First-principles data

ZrFeSn₂ [Pmma] | r2SCAN | ρ_calc 7.87 g/cm^3 | E_compound − E_competing phases 23 meV atom⁻¹ | cohesive energy of the solid 4.52 eV per atom | total DOS at the Fermi energy 0.38 per eV per atom